{"compound": "HfNbSi", "space_group": "P3m1", "method": "DFT-PBEsol", "mass per unit volume [g/cm3]": 8.956, "mean distance to the closest neighbouring atom [angstrom]": 2.557, "cell parameter a [angstrom]": 3.385, "c [angstrom]": 5.596, "mean distance d_avg of the 3 nearest atoms from the Nb site [angstrom]": 2.507}
{"compound": "Pd2Si", "space_group": "Fm-3m", "method": "DFT-PBEsol", "mass per unit volume [g/cm3]": 8.846, "mean distance to the closest neighbouring atom [angstrom]": 2.449, "cell parameter a [angstrom]": 5.656, "mean distance d_avg of the 10 nearest atoms from the Pd site [angstrom]": 2.676, "measured": "Pd2Si (Fe2P type, P-62m): density 9.589 g/cm³ (X-ray density)"}